DFT results

At the PBE+D4 level, the (001) surface of aurostibite (AuSb2) (d_slab = 6.7 Å) shows a work function of 4.54 eV.
At the DFT-PBEsol level, a film, in (001) orientation, of CrP (t ≈ 9 Å, outermost P atoms replaced with As) shows a work function of 4.89 eV.
According to DFT-PBE, the (001) surface of tetragonal AuHf2 in I4/mmm (d_slab = 5.9 Å) has a work function of 3.89 eV.
According to PBE+D3(BJ), a 2D form of monoclinic ZrHfAs2Br2 in P2/m (number of layers: 1) has a work function of 4.86 eV.
According to DFT-PBEsol, the (100) surface of tetragonal BiIn in P4/nmm (d_slab = 12.2 Å) has a work function of 4.14 eV.
At the DFT-PBE level, a 2D form of CoICl shows a work function of 4.96 eV.
At the DFT-PBE level, the (110) surface of Zr2TiN3 in I4/mmm (9.0 Å film) shows a work function of 2.29 eV.
At the r2SCAN+rVV10 level, the (010) surface of monoclinic Sn2Ni3Ag2 in Cm (d_slab = 8.0 Å) shows a work function of 4.58 eV.
According to DFT-r2SCAN, the (001) surface of Ta2WSi6 in C222 (6.5 Å film) has a work function of 4.03 eV.
According to DFT (LDA), the (11-20) surface of trigonal WNbC in P3m1 (d_slab = 6.2 Å) has a work function of 3.74 eV.
At the DFT-PBEsol level, a (110) film of NiPt (about 8 Å thick ({100} on the underlying cubic axes), with Au for the outermost Pt) shows a work function of 5.24 eV.
According to DFT-PBE, the (110) surface of tetragonal AlCrMo in I4mm (d_slab = 6.5 Å) (remark: doubtful) has a work function of 4.80 eV.
According to DFT-PBE, the (001) surface of C54 TiSi2 (d_slab = 8.6 Å) has a work function of 3.67 eV. Experiment gives TiSi2 (Fddd) a work function of 3.95 eV.
According to DFT-PBEsol, the (001) surface of monoclinic CoIrGeSi in P21 (d_slab = 9.4 Å) has a work function of 4.81 eV.
According to DFT-PBE, the (010) surface of Co2Si-type Ni2Ge (d_slab = 5.8 Å) has a work function of 4.75 eV.
At the DFT-PBE level, the (001) surface of rock-salt HfC in Fm-3m (d_slab = 4.7 Å) shows a work function of 3.09 eV. Measurements on HfC (Fm-3m) find a work function of 3.3 eV (approximate value).